Computed values

Calculations on vanadium substituting for silicon in 3C-SiC (space group F-43m, cubic) (3C polytype, charge 0, spin 1/2, about D2d symmetry, nucleus: C with 4 Si at 1.89 Å, 3.61 Å from the atom with the most spin, mean of 8 alike) with HSE yield a ¹³C Fermi contact term a of 0.17 MHz, an axial component b of the carbon-13 hyperfine tensor (A∥ = a + 2b) of 0.47 MHz and a local spin population from Voronoi analysis of 0.000 electrons.
Calculations on Au_C in C (space group Fd-3m, cubic) (charge +1, spin 1, about C3v symmetry, nucleus: C with 4 C at 1.52 to 1.55 Å, 3.94 Å from the atom with the most spin, mean of 6 alike) with HSE yield a ¹³C Fermi contact term a of 16.5 MHz, an axial component b of the carbon-13 hyperfine tensor (A∥ = a + 2b) of 2.25 MHz, a local spin population from Voronoi analysis of 0.034 electrons, a s-orbital spin population in the atom's PAW sphere of 0.005 electrons and an integrated p spin density inside the atomic PAW sphere of 0.021 electrons.